DFT results

- SiI2 (space group Pnma): optB86b-vdW density 4.21 g/cm³, energy relative to competing phases 25 meV per atom
- germanium(II) telluride (space group Cmc2$_{1}$, orthorhombic): r2SCAN+rVV10 density 6.21 g/cm³, energy relative to competing phases 33 meV per atom, cohesion energy 3.32 eV atom⁻¹ [measured: GeTe (R3m): density = 6.2 g/cm³, cohesive energy = 589 kJ/mol, or 3.05 eV per atom (heats of formation)]
- InMo$_{2}$TaTi$_{4}$ (space group P4/mmm, tetragonal), spin-restricted: DFT (r2SCAN) density 8.26 g/cm³, cohesion energy 5.17 eV atom⁻¹, D(E$_{F}$) 1.156 per eV per atom
- C$_{9}$Cd$_{2}$Ta$_{9}$ (space group I4/mmm, tetragonal): DFT (r2SCAN) density 13.24 g/cm³, cohesion energy 7.65 eV atom⁻¹, D(E$_{F}$) 0.288 per eV per atom
- Ta2Nb (space group I4/mmm): DFT (r2SCAN) density 13.96 g/cm³, energy relative to competing phases 8 meV per atom, cohesion energy 7.45 eV atom⁻¹, D(E$_{F}$) 1.30 per eV per atom
- aluminium antimonate (space group P$\bar{4}$2$_{1}$m, tetragonal): r2SCAN+D4 density 5.80 g/cm³, energy relative to competing phases -106 meV per atom
- Cs$_{2}$Se$_{3}$ (space group Imm2, orthorhombic): r2SCAN+rVV10 density 4.53 g/cm³, energy relative to competing phases 28 meV per atom, cohesion energy 2.92 eV atom⁻¹
- Na3Cu4Se4 (space group P2/m): r2SCAN+rVV10 density 5.00 g/cm³, energy relative to competing phases -28 meV per atom, cohesion energy 3.47 eV atom⁻¹, D(E$_{F}$) 0.26 per eV per atom
- B$_{2}$CoO$_{6}$Sc (space group R$\bar{3}$, rhombohedral): DFT (r2SCAN) density 4.14 g/cm³, energy relative to competing phases 41 meV per atom, cohesion energy 6.39 eV atom⁻¹
- GeO$_{4}$Ti (space group P2$_{1}$/c, monoclinic): DFT (r2SCAN) density 5.18 g/cm³, energy relative to competing phases 46 meV per atom, cohesion energy 5.85 eV atom⁻¹
- La$_{6}$ScTl (space group Fm$\bar{3}$m, cubic): DFT (r2SCAN) density 6.77 g/cm³, cohesion energy 3.83 eV atom⁻¹, D(E$_{F}$) 1.373 per eV per atom
- HfNRe$_{2}$ (space group I4/mmm, tetragonal): DFT (r2SCAN) density 17.39 g/cm³, cohesion energy 7.31 eV atom⁻¹, D(E$_{F}$) 0.499 per eV per atom
- ScZr3Cd4 (space group Im-3m): DFT (r2SCAN) density 7.37 g/cm³, energy relative to competing phases 40 meV per atom, cohesion energy 3.32 eV atom⁻¹, D(E$_{F}$) 0.47 per eV per atom
- ClFGe (space group P2$_{1}$, monoclinic): r2SCAN+rVV10 density 3.28 g/cm³, energy relative to competing phases 30 meV per atom, cohesion energy 3.65 eV atom⁻¹
- As$_{2}$GeO$_{7}$Si (space group P1, triclinic): r2SCAN+rVV10 density 3.51 g/cm³, cohesion energy 5.04 eV atom⁻¹
- BaAgCuGeS4 (space group I-4): DFT (r2SCAN) density 4.70 g/cm³, cohesion energy 4.00 eV atom⁻¹
- AcKS$_{2}$ (space group P6$_{3}$/mmc, hexagonal): r2SCAN+rVV10 density 4.44 g/cm³, energy relative to competing phases 14 meV per atom, cohesion energy 4.91 eV atom⁻¹
- B$_{2}$CRu$_{2}$Y (space group I4/mmm, tetragonal): DFT (r2SCAN) density 7.29 g/cm³, energy relative to competing phases 144 meV per atom, cohesion energy 6.49 eV atom⁻¹, D(E$_{F}$) 0.72 per eV per atom
- Hf$_{2}$LiN$_{3}$ (space group Immm, orthorhombic): DFT-PBE density 7.50 g/cm³, energy relative to competing phases 21 meV per atom, cohesion energy 6.46 eV atom⁻¹
- F$_{9}$Pb$_{3}$Rb$_{2}$Tl (space group Amm2, orthorhombic): DFT (r2SCAN) density 5.88 g/cm³, cohesion energy 3.83 eV atom⁻¹
- AgScSe$_{2}$ (space group P6$_{3}$mc, hexagonal): r2SCAN+rVV10 density 5.49 g/cm³, cohesion energy 4.44 eV atom⁻¹ [measured: AgScSe2 (orthorhombic, AgErSe2 type, P212121): density = 5.33 g/cm³ (X-ray density)]
- Hg$_{2}$MoO$_{8}$Te$_{2}$ (space group P$\bar{1}$, triclinic): DFT (r2SCAN) density 5.96 g/cm³, energy relative to competing phases 33 meV per atom, cohesion energy 3.80 eV atom⁻¹
- Sr2PdSiC6 (space group P-6m2): DFT-PBEsol density 4.34 g/cm³, D(E$_{F}$) 0.38 per eV per atom
- B$_{5}$CRb (space group P4/nmm, tetragonal): DFT (r2SCAN) density 3.46 g/cm³, energy relative to competing phases -19 meV per atom, cohesion energy 5.73 eV atom⁻¹
- S$_{4}$SiTl$_{4}$ (space group P2$_{1}$/c, monoclinic): r2SCAN+rVV10 density 6.70 g/cm³, cohesion energy 3.58 eV atom⁻¹ [measured: S4SiTl4 (monoclinic): density = 6.59 g/cm³ (calculated from lattice parameters, X-ray)]
- bromide of Millon's base (Hg$_{2}$NBr): r2SCAN+rVV10 density 7.67 g/cm³, energy relative to competing phases 391 meV per atom, cohesion energy 1.81 eV atom⁻¹
- Cl$_{10}$Hf$_{3}$ (space group P$\bar{1}$, triclinic): DFT-PBEsol density 3.51 g/cm³
- CsAgF3 (space group I4/mcm): DFT (r2SCAN) density 5.53 g/cm³, energy relative to competing phases -40 meV per atom, cohesion energy 3.32 eV atom⁻¹
- LiN$_{2}$Pa (space group R$\bar{3}$m, rhombohedral): rev-vdW-DF2 density 9.11 g/cm³
- scandium monocarbide (space group Immm, orthorhombic): DFT (r2SCAN) density 3.63 g/cm³, cohesion energy 6.35 eV atom⁻¹, D(E$_{F}$) 0.429 per eV per atom [measured: ScC (hexagonal): density = 3.577 g/cm³ (X-ray)]
- L12 Ir$_{3}$Ti: DFT-PBEsol density 18.42 g/cm³, D(E$_{F}$) 0.69 per eV per atom
- BaBr$_{8}$Ca$_{7}$F$_{8}$ (space group P4mm, tetragonal): vdW-DF3-opt2 density 4.12 g/cm³, energy relative to competing phases 22 meV per atom